Crystal & Symmetry & Case & Method & Result \\
\hline
ZrTaCN & P3m1, No. 156 & - & DFT (PBEsol) & N(E) within ~0.2 eV of E_F 0.219 states/eV per atom; Fermi-surface average of v_F 5.363 10⁵ m/s \\
SnCd2ZnO4 & P3m1, No. 156 & - & MACE-MPA-0 (machine-learned potential) & lowest zone-center optical phonon frequency (negative if imaginary) 10.26 cm⁻¹ \\
Al2InN3 & Cmc2_1, No. 36 & under biaxial strain of +1.5% in the (001) plane & DFT (PBE) & theoretical energy band gap 2.0 eV \\
CuIn2Al3O8 & Cm, No. 8 & - & DFT (PBE) & unit-cell edge length a 17.10 angstrom; lattice parameter b 3.269 angstrom; lattice parameter c 5.744 angstrom; ρ 5.220 g/cc; average nearest-neighbor distance 1.902 angstrom; conventional unit cell angle β 95.60 ° \\
delta-tungsten mononitride & P-6m2, No. 187 & under biaxial strain of -2.25% in the (0001) plane & AM05 & N(E) within ~0.2 eV of E_F 0.488 states/eV per atom; Fermi-surface average of v_F 7.514 10⁵ m/s; E(ε) − E(0) 22.85 meV per atom; average of the two in-plane principal stresses (tension taken as positive) -16.87 GPa \\
Mn2CoNi & P4/mmm, No. 123 & [100], [001] shear strain component = +3.6% & MEAM (force field) & E(ε) − E(0) 4.155 meV per atom; shear stress 3.210 GPa \\
kyawthuite (BiSbO4) & C2/c & +3.6% shear strain between [010] and [001] & HSE06@PBE & theoretical lowest direct band-gap energy E_dir 4.418 eV \\
S3O4 & Pmmm, No. 47 & - & PBE+D3(BJ) & theoretical energy band gap 0.0 eV \\